Crystal & Symmetry & Functional & Volume-normalized absorption cross section of a small nanosphere in water (400–700 nm) [μm²/μm³] & Volume-normalized absorption cross section of a small nanosphere in water (700–1350 nm) [μm²/μm³] \\
\hline
AlAuSc$_2$C & P4/mmm & r2SCAN & 20 & 7.4 \\
Ga$_4$AuPt$_3$Ba$_2$ & P$\bar{4}$m2 & r2SCAN & 26 & 4.9 \\
Sr2MgFeO6 & Fm-3m & r²SCAN+U & 16 & 5.5 \\
IrBa$_2$SbN & P4/mmm & r²SCAN+rVV10 & 20 & 4.8 \\
Pd2Ag4Au3 & C2/m & r2SCAN & 25 & 5.0 \\
NiNbZrP & P2$_1$/m & r2SCAN & 12 & 5.5 \\
Ag$_5$Mg & R32 & r2SCAN & 23 & 1.3 \\
In$_6$NiCa & P4/mmm & r2SCAN & 11 & 5.0 \\
Ni$_2$MgY$_6$ & Immm & r2SCAN & 19 & 5.6 \\
Mg$_2$Ra$_3$As$_4$ & C2/m & r²SCAN+rVV10 & 5.7 & 0.97 \\
BiPd$_9$Ti$_2$ & P4/mmm & r2SCAN & 9.1 & 2.9 \\
Mn4Co2GeSi & P-4m2 & r2SCAN & 10 & 3.2 \\